Calculated properties

r2SCAN run on gadolinium platinum silicide Gd3Pt2Si4 [No. 12] finished: Pt–Si nearest-neighbor distance = 2.36 Å, distance between nearest silicon atoms = 2.36 Å, Gd–Si nearest-neighbor distance = 3.10 Å
r2SCAN run on SrSc2Ga4 [Immm] finished: distance between nearest gallium atoms = 2.52 Å, Sc–Ga nearest-neighbor distance = 2.81 Å, Sr–Ga nearest-neighbor distance = 3.22 Å